Formula, Space group, System, Functional, Result
Sn4O2IBrF2, "Pmna, #53", -, MS2, formation energy per atom -1.4 eV per atom
Cu3CoRh2O6, "P-3m1, #164", temperature: 300, Boltzmann equation in r2SCAN+U, "average lattice thermal conductivity at room temperature (r2SCAN+U) 59.6 W/mK; κ_lat along the lowest-conductivity axis (T = 300 K, BTE, r²SCAN+U) 47.75 W/mK; r2SCAN+U Boltzmann-transport phonon thermal conductivity anisotropy factor (highest/lowest direction) at room temperature 1.37; mean fractional linewidth ⟨Γ/ω⟩ at room temperature from the r2SCAN+U phonon Boltzmann equation 0.96 %; κC/(κP + κC) at room temperature (r2SCAN+U phonon BTE) 0.37 %"
NaAuGa2S4, "Cm, #8", -, r2SCANh, theoretical minimum direct energy gap 3.31 eV; theoretical band gap including spin-orbit coupling 3.25 eV; density 4.39 g/cc; decomposition energy (negative if stable) 54 meV atom⁻¹
corundum-type Ti2O3, R-3c, -, r2SCANh, largest local moment 0.48 Bohr magnetons; magnetization 0.00 T